First-principles data

1. SiO2 (P3121), cleavage on the (11-20) plane, α-quartz structure: r2SCAN meta-GGA (remark: this method missed its lab check; may depend on the slab's thickness; the slab may have begun to change phase, so it may depend on the thickness; the clean faces are a reconstruction, which may need heat to form; leaves out plastic flow and lattice trapping) lowest mode-I Griffith critical stress intensity KG among all crack-front directions 0.482 MPa m^0.5, ideally brittle (Griffith) mode I toughness, maximised over crack front orientation 0.551 MPa m^0.5